DFT results

crystal	symmetry	functional	result
NbPd₄V	Pmmm, no. 47	DFT-r2SCAN	net magnetic moment 0.00 μB/atom
BaCuPdSi	R3m, no. 160	DFT-r2SCAN	electrons per atom (filled shells, Si 3p) 3.5; band centre from the Fermi level (filled shells, Si 3p) -2.92 eV
Br₂Te₂Zr	C2/m, no. 12	r2SCAN+rVV10 shifted to the HSE06 gap	calculated onset above band gap 0.74 eV; onset of direct absorption at 10 per μm 2.05 eV; efficiency of an ideal solar cell 0.5 μm thick by direct absorption 13.5 %
CrCuHfS₄	P2, no. 3	DFT-r2SCAN	band centre from the valence band top (filled shells, S 3p) -3.48 eV
Ba₃BiO₉Rh₂	P3̄m1, no. 164	DFT-r2SCAN	Curie temperature 266 K; mean field temperature 613 K; Curie Weiss temperature 613 K; magnon bandwidth 515 meV
Pt3Zn7	C2/m	DFT-r2SCAN	states at the Fermi level 0.30 per eV per atom
Y3Zn3Ga8	Immm	DFT-r2SCAN	reflectance (450 nm) 62 %; reflectance (550 nm) 60 %; reflectance (633 nm) 60 %; reflectance (650 nm) 60 %
CoNV₃	Cmcm, no. 63	DFT-r2SCAN	net magnetic moment 0.00 μB/atom
CoMgO₂₄P₆Sn₂V₃	P1, no. 1	r2SCAN+U	energy above hull 60 meV/atom; density 3.66 g/cm³; formation energy with spin-orbit coupling -2.383 eV/atom
CrThS3	Pnma	DFT-r2SCAN	mean Bader charge (Cr) 1.21 e; mean Bader charge (Th) 2.38 e; mean Bader charge (S) -1.20 e
Ga₃Pd	Cmcm, no. 63	DFT-r2SCAN	elastic constant (C11) 111 GPa; elastic constant (C12) 88.1 GPa; elastic constant (C13) 85.0 GPa; elastic constant (C22) 220 GPa; elastic constant (C23) 50.1 GPa; elastic constant (C33) 138 GPa
BiCs₄Rb₂Sb	P6̄m2, no. 187	r2SCAN+rVV10	field gradient Vzz (Bi) 3.73 ×10²¹ V/m²; field gradient's asymmetry (Bi) 0.00; quadrupole coupling size (Bi) 38.1 MHz; highest NQR line (Bi) 6.35 MHz; field gradient Vzz (Sb) 0.52 ×10²¹ V/m²; field gradient's asymmetry (Sb) 0.00